| Crystal | System | Method | Remark | Ti 2p3/2 CLS relative to the substrate component [eV] |
|---|---|---|---|---|
| clean TiN(100) surface | surface Ti atom (bonded to 5 N, and to F of the adsorbate; 0.1 Å above the adsorbate-free surface's top heavy atom; one of 2 alike) beside reacted F2 (split into 2 × F (on Ti)), areal coverage of 0.86 per square nanometer | PBEsol ΔSCF on r2SCAN+rVV10 geometries | its lab check passed, but had no case like this; other products may be lower | 0.78 |
| pristine (001) facet of C54-type TiSi₂ | surface Ti atom (bonded to 6 Si, and to F and N of the adsorbate; 0.1 Å above the adsorbate-free surface's top heavy atom) beside reacted NF3 (split into N (on Si and Ti), F (on Si) and 2 × F (on Ti)), areal coverage of 0.64 per square nanometer | PBEsol ΔSCF on r2SCAN+rVV10 geometries | its lab check passed, but had no case like this; the thin slab distorts; the surface is metastable, as it has a lower form; other products may be lower | 1.22 |